Calculated properties

transition-state theory on ωB97M-V//r²SCAN+rVV10 gives the reaction O-H* + HfCp(NMe2)3 → O-Hf(C5H5)(NMe2)2* + HNMe2 (HfCp(NMe2)3 = (cyclopentadienyl)tris(dimethylamido)hafnium) at a full inhibitor layer of methanesulfonic acid (bound by MeSO3H + OH* → CH3SO3* + H2O; 4.2 per nm²), less one molecule per cell, on amorphous HfO2 with 6.7 OH per nm² (1.19 nm² cell, gas at 10 Pa) (remark: not checked against measurements; a spectator ligand has slipped on or left its metal; an unconfirmed saddle; one patch of a glass that a learned potential made; the reference layer relaxed to a lower form; with estimated vibrations) a log10 of the net rate per site in s⁻¹, ignoring competing reactions (150 °C) of -16.6, a log10 of the net rate per site in s⁻¹, ignoring competing reactions (250 °C) of -14.8 and a log10 of the net rate per site in s⁻¹, ignoring competing reactions (350 °C) of -13.6.

HSE06 on r²SCAN geometries predicts that an O atom (neighbours Zn at 1.99 Å (which has 4 O), In at 2.17 Å (6 O), In at 2.25 Å (6 O), In at 2.27 Å (6 O); 2.47 Å from the defect) at interstitial H (charge 0; as H on metal; nearest metals Zn at 1.8 Å, Zn at 1.9 Å, In at 2.5 Å, Ga at 2.8 Å and Zn at 3.4 Å) in amorphous InGaZnO4 (cooled at 3 K/ps) (remark: a learned potential made the glass; the structure isn't a minimum in HSE06; this form is never the stable one in HSE06) has an isotropic ¹⁷O hyperfine coupling of -22.4 MHz, a principal ¹⁷O hyperfine value (smallest in size) of -8.7 MHz, a principal ¹⁷O hyperfine value (middle in size) of -8.9 MHz and a principal ¹⁷O hyperfine value (largest in size) of -49.7 MHz.

GGA-PBEsol predicts that an ordered alloy formed by replacing 1 out of every 2 Ga atoms with Sc in Ga1 N1 (space group No. 186) (wurtzite, charge-neutral GaScN2 cell, space group P3m1, Sc occupying entire (0001) planes, (10-10)[-12-10] shear with all other stress components relaxed) has a true shear stress (at 1.4% shear strain) of 0.96 GPa, a true shear stress (at 3.5% shear strain) of 2.37 GPa, a true shear stress (at 7% shear strain) of 4.50 GPa, a true shear stress (at 10.5% shear strain) of 6.15 GPa, a true shear stress (at 14% shear strain) of 7.23 GPa and a true shear stress (at 17.5% shear strain) of 7.60 GPa.

rev-vdW-DF2//r²SCAN+rVV10 predicts that the etch step (*Si)3Si• + CCl4(g) → (*Si)3SiCl + CCl3(g) (the dangling bond taking Cl from CCl4) on Si(111), with one F on each top Si atom (1.15 nm² cell) (remark: not checked against measurements) has an adsorption energy before reaction (negative if bound) of -0.43 eV, a reaction energy (from the separated reactants to the separated products) of -1.21 eV, a reaction energy (from the separated reactants to the adsorbed products, before desorption) of -1.44 eV and a desorption energy of the gaseous product of 0.24 eV.

transition-state theory on r²SCAN-D4//PBE0-D3(BJ) predicts that the gas-phase reaction ZrI4 + NH3 → ZrI3(NH2) + HI (remark: not checked against measurements; the saddle lies below the separated products; the barrier from the reactants' complex may be much higher) has a log10 of the rate per molecule in s⁻¹ under 100 Pa of the co-reactant (200 °C) of -3.5, a log10 of the rate per molecule in s⁻¹ under 100 Pa of the co-reactant (300 °C) of -2.3 and a log10 of the rate per molecule in s⁻¹ under 100 Pa of the co-reactant (400 °C) of -1.4.

RPBE gives phosphorus at the Σ3 (111)[1-10] symmetric tilt grain boundary in fcc rhodium (areal solute density 1/0.75 nm⁻²) (remark: only its sign in r2SCAN was checked against measurements) a Rice-Wang change in the work of separation per solute atom (negative if embrittling) (solute at its most stable site on either fracture surface) of -1.72 eV.

ωB97M-V//r²SCAN+rVV10 gives the reaction [C4H12NSi]* + Mo(CO)6 → [C4H12NSi]Mo(CO)5* + CO at a full inhibitor layer of bis(dimethylamino)dimethylsilane (bound by SiMe2(NMe2)2 + H* → SiC4H12N* + C2H7N; 1.8 per nm²) on amorphous Al2O3 with 7.2 OH per nm² (1.11 nm² cell) (remark: not checked against measurements; an unconfirmed saddle; one patch of a glass that a learned potential made; the slab has a lower form) a transition-state energy (relative to the separated reactants) of 1.34 eV and an activation barrier (from the adsorbed state) of 1.92 eV.

RPBE predicts that the Σ57 (227)[1-10] symmetric tilt grain boundary in CsCl-type RuAl (remark: not checked against measurements) has a work of separation of 3.16 J/m².